{"formula": "VZnSiO5", "sg": "P-1", "xc": "r2SCAN+U", "nearest-neighbour Si–O distance [angstrom]": 1.62, "nearest-neighbour V–O distance [angstrom]": 1.80, "nearest-neighbour Zn–O distance [angstrom]": 1.92}
{"formula": "Pd8Ga2Se", "sg": "C2/m", "xc": "r²SCAN", "nearest-neighbour Pd–Ga distance [angstrom]": 2.44, "nearest-neighbour Pd–Se distance [angstrom]": 2.51}
{"formula": "Ca7GeN6", "sg": "Pbcn", "xc": "r²SCAN", "nearest-neighbour Ge–N distance [angstrom]": 1.88, "nearest-neighbour Ca–N distance [angstrom]": 2.30}
{"formula": "PtBa2P3", "sg": "P21/c", "xc": "r2SCAN+rVV10", "dNN(P–P) [angstrom]": 2.17, "nearest-neighbour Pt–P distance [angstrom]": 2.31, "nearest-neighbour Ba–P distance [angstrom]": 3.28}
{"formula": "AmSI", "sg": "R-3m", "xc": "r2SCAN+rVV10", "nearest-neighbour Am–S distance [angstrom]": 2.75, "nearest-neighbour Am–I distance [angstrom]": 3.28}
{"formula": "ZnCuLa2Si2", "sg": "P-6m2", "xc": "r²SCAN", "nearest-neighbour Cu–Si distance [angstrom]": 2.42, "nearest-neighbour Zn–Si distance [angstrom]": 2.42, "nearest-neighbour La–Cu distance [angstrom]": 3.20}
{"formula": "Cu15Pd2Sr2", "sg": "R-3m", "xc": "r²SCAN", "dNN(Cu–Cu) [angstrom]": 2.45, "dNN(Pd–Pd) [angstrom]": 2.59, "nearest-neighbour Sr–Pd distance [angstrom]": 2.97}
{"formula": "Sc5Ru4Pt", "sg": "P4/mmm", "xc": "r²SCAN", "nearest-neighbour Sc–Ru distance [angstrom]": 2.72, "nearest-neighbour Sc–Pt distance [angstrom]": 2.83}
{"formula": "V10Ge6C", "sg": "P-31m", "xc": "r²SCAN", "nearest-neighbour V–C distance [angstrom]": 2.07, "dNN(V–V) [angstrom]": 2.45, "nearest-neighbour V–Ge distance [angstrom]": 2.51}
{"formula": "CsNaCl2O6", "sg": "C2/c", "xc": "r²SCAN", "nearest-neighbour Cl–O distance [angstrom]": 1.47, "nearest-neighbour Na–O distance [angstrom]": 2.36, "nearest-neighbour Cs–O distance [angstrom]": 3.09}
{"formula": "Ga2MnMg", "sg": "P4/mmm", "xc": "r²SCAN", "nearest-neighbour Mn–Ga distance [angstrom]": 2.71, "dNN(Mg–Mg) [angstrom]": 2.88}
{"formula": "TaBaCsSe4", "sg": "P21/m", "xc": "r2SCAN+rVV10", "nearest-neighbour Ta–Se distance [angstrom]": 2.38, "nearest-neighbour Ba–Se distance [angstrom]": 3.30, "nearest-neighbour Cs–Se distance [angstrom]": 3.64}
{"formula": "Ir9RhCo2", "sg": "P4/mmm", "xc": "r²SCAN", "nearest-neighbour Co–Ir distance [angstrom]": 2.67, "dNN(Ir–Ir) [angstrom]": 2.68, "nearest-neighbour Rh–Ir distance [angstrom]": 2.69}
{"formula": "GdYFe2O6", "sg": "Pmc21", "xc": "r2SCAN+U", "nearest-neighbour Fe–O distance [angstrom]": 2.00, "nearest-neighbour Y–O distance [angstrom]": 2.24, "nearest-neighbour Gd–O distance [angstrom]": 2.27}
{"formula": "Na2MgPO4F", "sg": "Pbcn", "xc": "r²SCAN", "nearest-neighbour P–O distance [angstrom]": 1.53, "nearest-neighbour Mg–F distance [angstrom]": 1.98, "nearest-neighbour Na–O distance [angstrom]": 2.27, "nearest-neighbour Na–F distance [angstrom]": 2.34}
{"formula": "Al3Cu2Mg2", "sg": "C2/m", "xc": "r²SCAN", "nearest-neighbour Cu–Al distance [angstrom]": 2.44, "nearest-neighbour Mg–Cu distance [angstrom]": 2.67}
{"formula": "ScCa2LiSe4", "sg": "P2/m", "xc": "r²SCAN", "nearest-neighbour Sc–Se distance [angstrom]": 2.71, "nearest-neighbour Li–Se distance [angstrom]": 2.76, "nearest-neighbour Ca–Se distance [angstrom]": 2.89}
{"formula": "Na4Co7(PO4)6", "sg": "Cm", "xc": "r2SCAN+U", "nearest-neighbour P–O distance [angstrom]": 1.51, "nearest-neighbour Co–O distance [angstrom]": 1.98, "nearest-neighbour Na–O distance [angstrom]": 2.28}
{"formula": "Cr2SiB2", "sg": "Cmmm", "xc": "r²SCAN", "dNN(B–B) [angstrom]": 1.73, "nearest-neighbour Si–B distance [angstrom]": 2.12, "nearest-neighbour Cr–B distance [angstrom]": 2.16}
{"formula": "Rh6CrTi", "sg": "P4/mmm", "xc": "r²SCAN", "dNN(Rh–Rh) [angstrom]": 2.66, "nearest-neighbour Cr–Rh distance [angstrom]": 2.68, "nearest-neighbour Ti–Rh distance [angstrom]": 2.69}
{"formula": "PtPdCa3", "sg": "P21/c", "xc": "r²SCAN", "dNN(Pt–Pt) [angstrom]": 2.79, "nearest-neighbour Ca–Pt distance [angstrom]": 2.88, "dNN(Pd–Pd) [angstrom]": 2.89, "nearest-neighbour Ca–Pd distance [angstrom]": 2.93}
{"formula": "Sn3Ag4Te8", "sg": "R-3m", "xc": "r2SCAN+rVV10", "nearest-neighbour Ag–Te distance [angstrom]": 2.70, "dNN(Ag–Ag) [angstrom]": 2.74, "nearest-neighbour Sn–Te distance [angstrom]": 2.96}
{"formula": "C3H12BN", "sg": "R3m", "xc": "r2SCAN+rVV10", "nearest-neighbour C–H distance [angstrom]": 1.09, "nearest-neighbour H–B distance [angstrom]": 1.22, "nearest-neighbour C–N distance [angstrom]": 1.48}
{"formula": "NiNa2O2", "sg": "Cmc21", "xc": "r2SCAN+U", "nearest-neighbour Ni–O distance [angstrom]": 1.88, "nearest-neighbour Na–O distance [angstrom]": 2.28}
{"formula": "In3SnBr5", "sg": "P212121", "xc": "r2SCAN+rVV10", "nearest-neighbour Sn–Br distance [angstrom]": 2.79, "nearest-neighbour In–Br distance [angstrom]": 3.11}
{"formula": "Sn6Ru4Ba", "sg": "I-42m", "xc": "r²SCAN", "nearest-neighbour Ru–Sn distance [angstrom]": 2.59, "nearest-neighbour Ba–Sn distance [angstrom]": 3.44}
{"formula": "Sc6P2TeSe3", "sg": "C2/m", "xc": "r²SCAN", "nearest-neighbour Sc–P distance [angstrom]": 2.57, "nearest-neighbour Sc–Se distance [angstrom]": 2.64, "nearest-neighbour Sc–Te distance [angstrom]": 2.88}
{"formula": "CaMo6Te8", "sg": "R-3", "xc": "r2SCAN+rVV10", "dNN(Mo–Mo) [angstrom]": 2.69, "nearest-neighbour Mo–Te distance [angstrom]": 2.69, "nearest-neighbour Ca–Te distance [angstrom]": 3.01}
{"formula": "RuIn3", "sg": "P42/mnm", "xc": "r²SCAN", "nearest-neighbour Ru–In distance [angstrom]": 2.65}
{"formula": "CeNaRb2Br6", "sg": "P21/c", "xc": "r2SCAN+U", "nearest-neighbour Ce–Br distance [angstrom]": 2.91, "nearest-neighbour Na–Br distance [angstrom]": 2.93, "nearest-neighbour Rb–Br distance [angstrom]": 3.47}
{"formula": "Sc5CoNi2In2", "sg": "P4/mbm", "xc": "r²SCAN", "nearest-neighbour Sc–Ni distance [angstrom]": 2.57, "nearest-neighbour Sc–Co distance [angstrom]": 2.74, "nearest-neighbour Ni–In distance [angstrom]": 2.93}
{"formula": "AlIn2NaCl6", "sg": "P-3m1", "xc": "r2SCAN+rVV10", "nearest-neighbour Al–Cl distance [angstrom]": 2.33, "nearest-neighbour Na–Cl distance [angstrom]": 2.73, "nearest-neighbour In–Cl distance [angstrom]": 3.13}